Simulation summary

We ran mBEEF on Ba2AuCu (R3m) (remark: doubtful: it includes the strain energy of another functional's geometry) and found that its formation energy is -0.48 eV atom⁻¹. When an isolated sheet of In<sub>7</sub>GaSe<sub>8</sub> (Cm) (thickness 1 layer) is calculated with r2SCAN+D3(BJ), the formation energy is -0.60 eV atom⁻¹. We ran SG4 on orthorhombic UB<sub>2</sub>C (remark: doubtful: it includes the strain energy of another functional's geometry) and found that its formation energy is -0.42 eV atom⁻¹. When KNaNbOF<sub>5</sub> (P4/nmm) is calculated with SevenNet-l3i5 (machine-learned potential), the formation energy is -2.99 eV atom⁻¹. When CaBi<sub>2</sub>F<sub>8</sub> (I4/mmm) is calculated with DFT-r2SCAN, the formation energy is -2.99 eV atom⁻¹. When Cu4ZnCdGe2S2Se6 (Cm) is calculated with DFT-PBEsol, the formation energy is -0.35 eV atom⁻¹. We ran vdW-DF2 on FeCu8 (I4/mmm) (remark: not the ground state; doubtful: it includes the strain energy of another functional's geometry) and found that its formation energy is 0.17 eV atom⁻¹. We ran DFT-r2SCAN on BaSrCa<sub>4</sub>P<sub>2</sub>Sb<sub>2</sub> (I4mm) and found that its formation energy is -1.21 eV atom⁻¹.